- Ta₃Zn₂N (tantalum zinc nitride) in P4₁32, cubic: PBEsol E_form -0.61 eV atom⁻¹